At the SevenNet-l3i5 (machine-learned potential) level, VGeSn (Fdd2) shows a heat of formation of 0.09 eV per atom. At the MACE-MPA-0 (machine-learned potential) level, CaZnRh$_{4}$O$_{8}$ (F$\bar{4}$3m) shows a heat of formation of -1.28 eV per atom.